Calculations on an F atom (in F2Si; bonded to Si; one of 2 alike) of reacted SiF2 (turned into F2HOSi (with OH from the slab, on Si)) on Si(100)-(2×1) with every dimer capped by one OH and one H, the OH groups aligned on one side of the row (coverage 0.85 × 10¹⁴ cm⁻²) with HSE06 ΔSCF on r2SCAN+rVV10 geometries (remark: its lab check passed, but had no case like this; the surface is metastable, as it has a lower form; other products may be lower) yield a core-level F 1s binding energy (from the vacuum level of the adsorbate-free surface, calibrated to one measured line) of 690.70 eV.
With rev-vdW-DF2, we obtain for the reaction Ru(PhEt)(chd)* → Ru(cyclo[C(CH2CH2)CHCHCHCHCH])(chd)* + H* on Ru(10-15) precovered with 11.8 H per nm² (1.69 nm² cell, PhEt: ethylbenzene, chd: 1,3-cyclohexadiene) (remark: this method missed its lab check on clean surfaces' barriers; any barrier to entering the layer is left out) an energy of the transition state relative to the gas-phase reactant of -2.97 eV.